{"compound": "gaseous YH(tBu)2⁻", "system": "doublet, rearranged, anion of: bis(tert-butyl)hydridoyttrium", "method": "ωB97X-D3(BJ)", "Hirshfeld charge on the Y atom [e]": 0.12, "Hirshfeld spin population on the Y atom": 0.82}
{"compound": "gaseous Y(OH)(OiPr)2", "system": "name: hydroxodiisopropoxoyttrium", "method": "ωB97X-D3(BJ)", "Hirshfeld charge on the Y atom [e]": 0.96, "Hirshfeld charge on the hydroxo ligand [e]": -0.33, "Hirshfeld charge on each isopropoxo ligand [e]": -0.31}
{"compound": "gaseous Y(allyl)3⁺", "system": "doublet, cation of: tris(allyl)yttrium", "method": "ωB97X-D3(BJ)", "Hirshfeld charge on the Y atom [e]": 0.66, "least positive Hirshfeld charge on one allyl ligand [e]": -0.04, "most positive Hirshfeld charge on one allyl ligand [e]": 0.42, "Hirshfeld spin population on the Y atom": 0.08, "lowest Hirshfeld spin population on one allyl ligand": 0.01, "highest Hirshfeld spin population on one allyl ligand": 0.89}